First-principles data

complex of substitutional In_B and a neighboring H adatom in an isolated h-BN monolayer
functional: rev-vdW-DF2
stable charge state at midgap Fermi level: -1 e

wurtzite-structure AlN containing 4.17 at.% magnesium and 4.17 at.% germanium relative to total cations, zero stress, one Al44Mg2Ge2N48 special quasirandom structure (SQS), single-domain
functional: r2SCAN meta-GGA
remark: the same calculation in r2SCAN+rVV10 missed its lab check
piezoelectric strain coefficient d33: 5.0 pm/V
piezoelectric strain coefficient d31: -2.0 pm/V
piezoelectric strain coefficient d15: -2.6 pm/V
clamped-film piezoelectric coefficient d33,f along c: 3.83 pm/V